First-principles data

- Y₄MgIn₃ (I4/mmm, No. 139): r2SCAN C11 117 GPa, C12 5.7 GPa, C13 52.0 GPa, C33 70.8 GPa, C44 55.1 GPa, C66 11.6 GPa